DFT results

r²SCAN gives rhombohedral CaZrN2 in R-3m a compression modulus of 175 GPa.
r²SCAN gives orthorhombic CoNiSi in Pnma an atomic volume of 11 Å³ per atom.
a fit to the RPA's screening (on r²SCAN's bands) gives rhombohedral La2SeF4 in R-3m a reciprocal screening length of 1.37 Å⁻¹.
r²SCAN+rVV10 predicts that orthorhombic perovskite CaZrS3 has a phonon thermal conductivity κ_ph in the direction where it is highest, from the Boltzmann equation with r2SCAN at 300 K of 2.40 W/(m·K).
phonons at Γ and the response to a field (r²SCAN+rVV10) predicts that MgCdSn2P4 in I-4 has a static permittivity entered in the AMSET transport calculation of 11.7 and an effective polar-mode energy E_po of 40 meV.
r²SCAN+rVV10 gives monoclinic Ba2Nd3Te6 in C2/m a mass density of 5.66 g/cc, a signed distance to the hull of all other phases (positive above) of 27 meV per atom and a DOS at the Fermi level of 0.31 per eV per atom.
r²SCAN+rVV10, from the optical spectrum predicts that orthorhombic Ca6Bi3O in Cmc2_1 has a plasma frequency ω_p of the free electrons of 1.64 eV.
r²SCAN+rVV10 predicts that Rb5TbO4 in Pmmn has a ΔE_f of -1.9 eV per atom.
MPB, on r²SCAN with the gap of HSE06 gives hexagonal perovskite Ba5Nb4O15 a smallest distance between the centers of two waveguides for 450 nm light of 657 nm.
As measured, NbC (Fm-3m) has a formation enthalpy of -0.7245 eV/atom (fcc, 298 K) and a cohesive energy of 384 kcal/mol. the RPA on formation and cohesion (on r²SCAN's orbitals) predicts that rock-salt NbC in Fm-3m has a ΔE_f^RPA of -0.66 eV per atom and a cohesive energy E_coh from ACFDT-RPA of 7.69 eV per atom.
r²SCAN gives orthorhombic CsCu3S3 in Cmcm a magnetic moment per atom of 0.0 μ_B/atom.
Meep, on r²SCAN predicts that rhombohedral Fe7Al3 in R-3m has an ER of the wire-grid polarizer (WGP) at 365 nm of 26.7 dB and an optical transmission through the wire-grid polarizer (WGP) at 365 nm of 66 %.
r²SCAN predicts that hexagonal Zr3Ti2Ga3 in P6_3/mcm has a mass density of 6.43 g/cc, a signed distance to the hull of all other phases (positive above) of -8 meV per atom, a cohesion energy of 4.96 eV per atom and a DOS at the Fermi level of 0.62 per eV per atom.
r²SCAN gives Sc2PbS in R3m a ΔE_f of -1.3 eV per atom.
r²SCAN gives orthorhombic Sc7Si2Te2 in Imm2 a maximum local magnetic moment of 0.39 μB, a saturation magnetic polarisation J_s of 0.00 T, an abs(P(E_F)) of 0.00 % and an energy change from FM to the most stable non-FM ordering of -4 meV per magnetic atom.
r²SCAN+U predicts that TiV2O4 in P-1 has a modulus of elasticity in shear of 91 GPa and an E of 231 GPa.
Boltzmann equation in the hybrid HSE06 gives monoclinic YNiF5 in C2/c (remark: without scattering by spins) a max/min LTC anisotropy at 300 K (DFT-HSE06 + BTE) of 1.92, a smallest eigenvalue of κ_lat (HSE06, phonon BTE, T = 300 K) of 3.72 W/(m·K), an average lattice thermal conductivity at 300 K from the Boltzmann transport equation (HSE06) of 5.06 W/(m·K) and a directionally averaged HSE06 κ_L at 300 K with 20 nm grains of 2.88 W/(m·K).
r²SCAN gives Sc2MgO in R-3m an atomic volume of 17 Å³ per atom.
r²SCAN gives the (101) surface of Pd8GaSn2 in P4/mmm a surface energy of 1.4 J/m2.
HSE predicts that tetragonal Be2SnGeP4 in I-4 has a calculated E_g (direct) of 1.85 eV.
r²SCAN gives an orthorhombic FePt5(131) slab in Cmmm a surface energy of 1.8 J/m2.
r²SCAN predicts that the (11-22) surface of SrTa4O11 in P6322 has a surface energy of 1.3 J/m2.
Boltzmann equation in r²SCAN, with Hg's mass set to 65.4 predicts that HgZn2Te3 in Cc (temperature: 300, mass of: Hg, mass: 65.4) has an average lattice thermal conductivity at 300 K (BTE, r2SCAN) with the atomic mass of one element changed of 4.17 W/(m·K), a largest principal value of the r2SCAN BTE lattice thermal conductivity tensor at 300 K with the mass of one element artificially altered of 4.38 W/(m·K), a lowest directional κ_L at 300 K (r2SCAN, phonon BTE, mass of one element altered) of 3.98 W/(m·K), a ratio of κ_ph along the most conductive direction to that along the least conductive at 300 K with one element assigned a different mass (Boltzmann transport, r²SCAN meta-GGA) of 1.10, a direction-averaged κ_L at 300 K without isotope scattering (r2SCAN phonon BTE, modified atomic mass for one element) of 4.21 W/(m·K) and a mean phonon Γ/ω at 300 K (r2SCAN BTE, atomic mass of one species altered) of 1.91 %.
Meep, on r²SCAN with the gap of HSE06 gives cubic AcGaO3 in Pm-3m a flat-lens zone efficiency η under 365 nm illumination of 64 %.